DFT results

Within PBEsol, K2ZnH4 (I4/mmm) is found to have a volume of 14.0 Å³/atom.
monoclinic Y2FeC2 (C2/m, no. 12) (+3% biaxial strain in the (001) plane) was studied in PBEsol, where its density of states within about 0.2 eV of the Fermi level equals 0.608 states/eV per atom, its spin polarisation near the Fermi level equals 10.54 %, its largest spin moment on one atom equals 0.736 μB, its energy relative to the unstrained cell equals 20.25 meV/atom and its mean in-plane stress, positive in tension equals 7.012 GPa.
Within HSE06, orthorhombic ZnSiO3 (Cmcm, no. 63) is found to have a calculated band gap of 4.87 eV.
monoclinic Zr3TaSe8 (C2/m, no. 12) was studied in r²SCAN+rVV10, where its calculated band gap equals 0.00 eV.
Within r²SCAN+D3(BJ), orthorhombic SnSSe (Pbcm, no. 57) is found to have a formation energy of -0.39 eV/atom.
orthorhombic ordered Sc0.25In0.25Al0.5N (Cmmm, no. 65) was studied in HSE06, where its calculated band gap equals 3.09 eV.
Within TPSS, zinc-blende BeS (F-43m) (+1% biaxial strain in the (001) plane) is found to have an electron effective mass of 0.36 m_e.
tetragonal W2MnPtNi2 (P4mm, no. 99) was studied in HSE06, where its calculated band gap equals 0.00 eV.
Within HSE06+D3(BJ), monoclinic Nb2Sn3Se10 (C2/m, no. 12) is found to have a calculated smallest direct gap of 0.457 eV.
Within r2SCAN, triclinic ordered GaSbTe2.5Se0.5 (P1, no. 1) is found to have an electron effective mass of 0.65 m_e.
tetragonal Co5Al4Ge (P4/mmm, no. 123) was studied in PBEsol, where its density of states within about 0.2 eV of the Fermi level equals 0.488 states/eV per atom, its spin polarisation near the Fermi level equals 32.59 %, its shear modulus (Hill average) equals 96.87 GPa, its Young's modulus (Hill average) equals 248.8 GPa, its elastic constant C11 equals 285.7 GPa and its elastic constant C12 equals 143.3 GPa.
Within BEEF-vdW, trigonal Hg2BeTe3 (P-3m1, no. 164) is found to have a calculated band gap of 0.00 eV.
trigonal LaLiCu2Ni2 (P-3m1, no. 164) (+1% biaxial strain in the (10-10) plane) was studied in PBEsol, where its density of states within about 0.2 eV of the Fermi level equals 0.515 states/eV per atom, its energy relative to the unstrained cell equals 0.857 meV/atom and its mean in-plane stress, positive in tension equals 1.009 GPa.
Within r²SCAN+D3(BJ), triclinic C18H12F4 (P-1, no. 2) (-2% uniaxial strain along [010]) (remark: doubtful) is found to have a hole mass (harmonic mean over directions) of 0.660 m_e.
monoclinic Au6CuAl2 (C2/m, no. 12) (+1.2% biaxial strain in the (001) plane) was studied in EAM (force field), where its volume equals 16.8 Å³/atom.
tetragonal CoNi3Cu4 (P4mm, no. 99) was studied in MACE-MPA-0 (machine-learned potential), where its elastic constant C44 equals 99.88 GPa, its Poisson's ratio (Hill average) equals 0.308, its longitudinal speed of sound in a polycrystal equals 5.350 km/s, its transverse speed of sound in a polycrystal equals 2.816 km/s and its elastic Debye temperature equals 415.6 K.